Calculated properties

| formula | system | functional | remark | ΔH_rxn(298 K) [eV] |
|---|---|---|---|---|
| reaction Ti(CH3)2Cp2(g) + 16 SiH2I2(g) → TiSi2(s) + 2 SiI4(g) + 12 SiI2(g) + 12 CH4(g) | - | CCSD(T) with measured sublimation enthalpies and rev-vdW-DF2's formation energy of the solid | - | 5.26 |
| the reaction W(CO)6(g) + 2 (CH3)3CNH2(g) → W(s) + 11/4 CH3C(CH2)CH3(g) + 3 CO2(g) + N2(g) | - | ωB97M-V with measured sublimation enthalpies | this method missed its lab check | -0.92 |
| reaction Pt(acac)2(g) + 23 H2O2(g) → Pt(s) + 10 CO2(g) + 30 H2O(g) | acac: acetylacetonate | ωB97M(2) with measured sublimation enthalpies | the same calculation in ωB97M-V missed its lab check | -77.28 |
| reaction CoH(PF3)4(g) + 2 SiH3CH3(g) → CoSi2(s) + 4 PF3(g) + 5/2 H2(g) + 2 CH4(g) | - | ωB97M-V with measured sublimation enthalpies and rev-vdW-DF2's formation energy of the solid | this method missed its lab check | -1.27 |
| reaction NiCp2(g) + 5/16 (CH3)3CNH2(g) → Ni(s) + 35/16 CpH(g) + 5/16 HCN(g) | - | ωB97M(2) with measured sublimation enthalpies | the same calculation in ωB97M-V missed its lab check | 1.31 |
| reaction Rh(hfac)(CO)2(g) + AlH3(N(CH3)3)(g) → Rh(s) + AlH2(hfac)(g) + N(CH3)3(g) + 2 CO(g) + 1/2 H2(g) | hfac: hexafluoroacetylacetonate | CCSD(T) with measured sublimation enthalpies | - | -0.50 |
| the reaction Cu(hfac)(cod)(g) + 3/8 Si2H6(g) → Cu(s) + 3/4 SiH3OC(CF3)(CHC(CF3)(O))(g) + 5/8 cyclo[CH2CHCHCH2CHCHCHCH](g) + 3/8 cyclo[CHCHCHCHCHCHCHCH](g) + 3/8 C2H4(g) + 1/2 CO(g) + 3/2 HF(g) | cod: 1,5-cyclooctadiene, hfac: hexafluoroacetylacetonate | ωB97M-V with measured sublimation enthalpies | this method missed its lab check | 0.86 |
| reaction 7/2 Ti(N(CH3)2)2Cl2(g) + 1/2 Si2Cl6(g) → TiSi(s) + 5/2 TiCl4(g) + 7 CH3NCH2(g) + 7/2 H2(g) | - | ωB97M-V with measured sublimation enthalpies and rev-vdW-DF2's formation energy of the solid | this method missed its lab check | 9.01 |